{"formula": "4H-CSi", "sg": "P63mc, #186", "case": "pair made of P on the C site and vanadium on the Si site, 4H, q = 0, S = 1, kk configuration (quasi-cubic C and Si sites), C3v symmetry", "xc": "r²SCAN on HSE06 geometries", "net spin on all the C atoms [electrons]": 0.11, "net spin on all the P atoms [electrons]": 0.03, "net spin on all the Si atoms [electrons]": 0.18, "net spin on all the V atoms [electrons]": 1.68}